DFT results

We ran rev-vdW-DF2 on 5-atom Mg cluster on clean Ge(100), p(2×2) asymmetric-dimer reconstruction (lowest-energy isomer identified, without surface reaction) (remark: the same calculation in r2SCAN+rVV10 missed its lab check; an atom lies within the surface; a larger cell may hold a lower, longer shape; the flat form isn't level) and found that its cluster binding energy per atom vs. separated adatoms on the surface (positive = bound) is 0.12 eV, its per-atom energy with the bulk metal as zero is -0.25 eV, its average binding energy per atom of the supported cluster, free-atom reference (positive = bound) is 1.63 eV and its energy required to break up into separate 3- and 2-atom clusters on the surface is 0.38 eV.
When Zn_4 cluster on TiN(111) with F at 100% of the next-layer N sites (lowest-energy isomer identified, without surface reaction) is calculated with PBEsol (remark: the same calculation in r2SCAN+rVV10 missed its lab check; an idealized termination), the cluster binding energy per atom vs. separated adatoms on the surface (positive = bound) is 0.38 eV, the detachment energy of one atom to an isolated adatom is 0.96 eV, the per-atom energy with the bulk metal as zero is 1.18 eV, the average binding energy per atom of the supported cluster, free-atom reference (positive = bound) is 0.40 eV and the energy required to break up into separate 2- and 2-atom clusters on the surface is 1.27 eV.
We ran rev-vdW-DF2 on a 6-atom Sn cluster on monolayer 1T-PtSe2 (lowest form found, unreacted with the surface) (remark: the same calculation in r2SCAN+rVV10 missed its lab check) and found that its cluster binding energy per atom vs. separated adatoms on the surface (positive = bound) is 0.97 eV, its detachment energy of one atom to an isolated adatom is 1.33 eV, its energy required to break up into separate 4- and 2-atom clusters on the surface is 1.74 eV and its energy required to break up into separate 3- and 3-atom clusters on the surface is 1.79 eV.
We ran r²SCAN+rVV10 on a 3-atom Ag nanocluster on the (101) face of α-cristobalite SiO2 carrying 2.4 Me3SiO groups/nm² and 2.4 OH groups/nm² (lowest-energy isomer identified, without surface reaction) (remark: this method missed its lab check; an atom lies within the surface; may include a change of the surface itself) and found that its cluster binding energy per atom vs. separated adatoms on the surface (positive = bound) is 0.96 eV and its detachment energy of one atom to an isolated adatom is 0.95 eV.
When a 6-atom Ta cluster on monolayer MoTe2 (lowest form found, unreacted with the surface) is calculated with PBEsol (remark: the same calculation in r2SCAN+rVV10 missed its lab check; rests on an intact structure that is metastable against reacting with the surface; the program warned about an electronic state), the cluster binding energy per atom vs. separated adatoms on the surface (positive = bound) is 3.46 eV, the detachment energy of one atom to an isolated adatom is 4.72 eV and the energy required to break up into separate 3- and 3-atom clusters on the surface is 6.02 eV.
We ran PBEsol on Mo_6 cluster on the clean GaN(10-10) surface (lowest-energy isomer identified, without surface reaction) (remark: the same calculation in r2SCAN+rVV10 missed its lab check; the intact adatom is only metastable; a larger cell may hold a lower, longer shape; the program warned about an electronic state; the flat form isn't level) and found that its cluster binding energy per atom vs. separated adatoms on the surface (positive = bound) is 1.80 eV and its detachment energy of one atom to an isolated adatom is 2.53 eV.
When Ru_2 adsorbed on pristine rutile TiO2(110) (lowest-energy isomer identified, without surface reaction) is calculated with PBEsol (remark: the same calculation in r2SCAN+rVV10 missed its lab check; the intact adatom is only metastable; depends on the slab's thickness), the cluster binding energy per atom vs. separated adatoms on the surface (positive = bound) is 1.02 eV and the detachment energy of one atom to an isolated adatom is 2.03 eV.
When Al(111)-supported Bi6 cluster (lowest-energy isomer identified, without surface reaction) is calculated with r²SCAN+rVV10 (remark: this method missed its lab check), the cluster binding energy per atom vs. separated adatoms on the surface (positive = bound) is -0.11 eV, the detachment energy of one atom to an isolated adatom is -0.13 eV, the average binding energy per atom of the supported cluster, free-atom reference (positive = bound) is 2.74 eV, the energy required to break up into separate 4- and 2-atom clusters on the surface is 0.00 eV and the energy required to break up into separate 3- and 3-atom clusters on the surface is 0.02 eV.
When a 5-atom Nb cluster on Rh(111) (lowest form found, unreacted with the surface) is calculated with r²SCAN+rVV10 (remark: this method missed its lab check; the program warned about an electronic state; the slab's magnetism may be an artefact), the cluster binding energy per atom vs. separated adatoms on the surface (positive = bound) is -0.26 eV, the detachment energy of one atom to an isolated adatom is -0.08 eV, the per-atom energy with the bulk metal as zero is 0.19 eV, the average binding energy per atom of the supported cluster, free-atom reference (positive = bound) is 6.57 eV and the energy required to break up into separate 3- and 2-atom clusters on the surface is -0.11 eV.
We ran r²SCAN+rVV10 on a 4-atom Sb cluster on bare wurtzite ZnO(10-10) (lowest form found, unreacted with the surface) (remark: this method missed its lab check; the flat form isn't level) and found that its cluster binding energy per atom vs. separated adatoms on the surface (positive = bound) is 0.97 eV, its detachment energy of one atom to an isolated adatom is 1.39 eV, its average binding energy per atom of the supported cluster, free-atom reference (positive = bound) is 2.78 eV and its energy required to break up into separate 2- and 2-atom clusters on the surface is 0.76 eV.
When Ta(110)-supported Mn5 cluster (lowest-energy isomer identified, without surface reaction) is calculated with RPBE (remark: the same calculation in r2SCAN+rVV10 missed its lab check; its magnetic state differs between methods), the cluster binding energy per atom vs. separated adatoms on the surface (positive = bound) is 0.11 eV, the detachment energy of one atom to an isolated adatom is 0.16 eV, the average binding energy per atom of the supported cluster, free-atom reference (positive = bound) is 3.12 eV and the energy required to break up into separate 3- and 2-atom clusters on the surface is 0.23 eV.
We ran r²SCAN+rVV10 on a 5-atom tin cluster supported on monolayer SnS2 in the 1T phase (lowest-energy isomer identified, without surface reaction) (remark: this method missed its lab check) and found that its cluster binding energy per atom vs. separated adatoms on the surface (positive = bound) is 0.40 eV, its detachment energy of one atom to an isolated adatom is 0.24 eV, its average binding energy per atom of the supported cluster, free-atom reference (positive = bound) is 2.72 eV and its energy required to break up into separate 3- and 2-atom clusters on the surface is 1.03 eV.
When Pt(111)-supported Sb6 cluster (lowest-energy isomer identified, without surface reaction) is calculated with PBEsol (remark: the same calculation in r2SCAN+rVV10 missed its lab check; a larger cell may hold a lower, longer shape), the cluster binding energy per atom vs. separated adatoms on the surface (positive = bound) is -0.49 eV, the detachment energy of one atom to an isolated adatom is -0.77 eV, the average binding energy per atom of the supported cluster, free-atom reference (positive = bound) is 4.65 eV, the energy required to break up into separate 4- and 2-atom clusters on the surface is -0.96 eV and the energy required to break up into separate 3- and 3-atom clusters on the surface is -1.17 eV.
We ran r²SCAN+rVV10 on Ir_n (n = 3) on O-precovered Mo(110) (½ ML O in threefold hollows, 2×1 periodicity) (minimum-energy geometry found, adsorbate–surface reaction allowed) (remark: this method missed its lab check; may include a change of the surface itself; it reacts with the surface, and a lower structure may well be missing) and found that its cluster binding energy per atom vs. separated adatoms on the surface (positive = bound) is 0.58 eV.
We ran r²SCAN+rVV10 on a 2-atom Mg cluster on 4H-SiC(0001), with one H on each top Si atom (lowest form found, unreacted with the surface) (remark: this method missed its lab check) and found that its cluster binding energy per atom vs. separated adatoms on the surface (positive = bound) is 0.09 eV, its detachment energy of one atom to an isolated adatom is 0.18 eV, its per-atom energy with the bulk metal as zero is 1.63 eV and its average binding energy per atom of the supported cluster, free-atom reference (positive = bound) is 0.19 eV.
When a 2-atom Ti cluster on bare NiSi(010), in the setting Pnma, whose b is the shortest axis (minimum-energy geometry found, adsorbate–surface reaction allowed) is calculated with RPBE (remark: the same calculation in r2SCAN+rVV10 missed its lab check; may include a change of the surface itself; it reacts with the surface, and a lower structure may well be missing; the thin slab distorts; the surface is metastable, as it has a lower form), the cluster binding energy per atom vs. separated adatoms on the surface (positive = bound) is 0.17 eV and the per-atom energy with the bulk metal as zero is -0.71 eV.
When Ru(0001)-supported Mg5 cluster (lowest-energy isomer identified, without surface reaction) is calculated with r²SCAN+rVV10 (remark: this method missed its lab check; the program warned about an electronic state), the cluster binding energy per atom vs. separated adatoms on the surface (positive = bound) is -0.12 eV, the detachment energy of one atom to an isolated adatom is -0.14 eV, the per-atom energy with the bulk metal as zero is -0.77 eV, the average binding energy per atom of the supported cluster, free-atom reference (positive = bound) is 2.58 eV and the energy required to break up into separate 3- and 2-atom clusters on the surface is -0.20 eV.
When 3-atom iridium cluster on the (111) surface of silicon, each top Si atom capped by one H (minimum-energy geometry found, adsorbate–surface reaction allowed) is calculated with rev-vdW-DF2 (remark: the same calculation in r2SCAN+rVV10 missed its lab check; it reacts with the surface, and a lower structure may well be missing), the cluster binding energy per atom vs. separated adatoms on the surface (positive = bound) is 1.13 eV.
When a 4-atom Sn cluster on bare TiC(100) (lowest form found, unreacted with the surface) is calculated with RPBE (remark: the same calculation in r2SCAN+rVV10 missed its lab check), the cluster binding energy per atom vs. separated adatoms on the surface (positive = bound) is 0.89 eV, the detachment energy of one atom to an isolated adatom is 1.25 eV, the average binding energy per atom of the supported cluster, free-atom reference (positive = bound) is 3.04 eV and the energy required to break up into separate 2- and 2-atom clusters on the surface is 1.18 eV.
We ran rev-vdW-DF2 on Re_2 cluster on the clean AlN(10-10) surface (lowest-energy isomer identified, without surface reaction) (remark: the same calculation in r2SCAN+rVV10 missed its lab check) and found that its cluster binding energy per atom vs. separated adatoms on the surface (positive = bound) is 1.78 eV, its detachment energy of one atom to an isolated adatom is 3.57 eV, its per-atom energy with the bulk metal as zero is 3.41 eV and its average binding energy per atom of the supported cluster, free-atom reference (positive = bound) is 4.68 eV.
When Bi_3 cluster on the clean GaAs(110) surface (lowest-energy isomer identified, without surface reaction) is calculated with r²SCAN+rVV10 (remark: this method missed its lab check), the cluster binding energy per atom vs. separated adatoms on the surface (positive = bound) is 0.52 eV, the detachment energy of one atom to an isolated adatom is 0.93 eV and the average binding energy per atom of the supported cluster, free-atom reference (positive = bound) is 2.29 eV.
We ran RPBE on Nb_4 cluster on the clean ZrN(100) surface (lowest-energy isomer identified, without surface reaction) (remark: the same calculation in r2SCAN+rVV10 missed its lab check) and found that its cluster binding energy per atom vs. separated adatoms on the surface (positive = bound) is 1.58 eV, its detachment energy of one atom to an isolated adatom is 3.00 eV, its per-atom energy with the bulk metal as zero is 1.39 eV, its average binding energy per atom of the supported cluster, free-atom reference (positive = bound) is 5.00 eV and its energy required to break up into separate 2- and 2-atom clusters on the surface is 2.20 eV.
When Sb_3 cluster on the clean MgO(100) surface (lowest-energy isomer identified, without surface reaction) is calculated with r²SCAN+rVV10 (remark: this method missed its lab check; the flat form isn't level), the cluster binding energy per atom vs. separated adatoms on the surface (positive = bound) is 1.46 eV, the detachment energy of one atom to an isolated adatom is 2.18 eV and the average binding energy per atom of the supported cluster, free-atom reference (positive = bound) is 2.14 eV.
When Nb_5 on tetragonal W2N (β-Mo2N type), clean (001) surface (lowest-energy isomer identified, without surface reaction) is calculated with PBEsol (remark: the same calculation in r2SCAN+rVV10 missed its lab check; rests on an intact structure that is metastable against reacting with the surface; the surface is metastable, as it has a lower form), the cluster binding energy per atom vs. separated adatoms on the surface (positive = bound) is 0.72 eV, the detachment energy of one atom to an isolated adatom is 0.82 eV, the per-atom energy with the bulk metal as zero is 0.57 eV and the energy required to break up into separate 3- and 2-atom clusters on the surface is 1.71 eV.
We ran r²SCAN+rVV10 on Cu(100)-supported Zn4 cluster (lowest-energy isomer identified, without surface reaction) (remark: this method missed its lab check; a larger cell may hold a lower, longer shape) and found that its cluster binding energy per atom vs. separated adatoms on the surface (positive = bound) is 0.12 eV, its detachment energy of one atom to an isolated adatom is 0.14 eV, its per-atom energy with the bulk metal as zero is -0.15 eV, its average binding energy per atom of the supported cluster, free-atom reference (positive = bound) is 1.84 eV and its energy required to break up into separate 2- and 2-atom clusters on the surface is 0.15 eV.
We ran rev-vdW-DF2 on Fe3 cluster on defective freestanding 1L-MoS2, with 1 of every 16 top-face S atoms missing (lowest-energy isomer identified, without surface reaction) (remark: the same calculation in r2SCAN+rVV10 missed its lab check; each separated part has a vacancy of its own; rests on an intact structure that is metastable against reacting with the surface) and found that its cluster binding energy per atom vs. separated adatoms on the surface (positive = bound) is -0.22 eV and its detachment energy of one atom to an isolated adatom is -0.04 eV.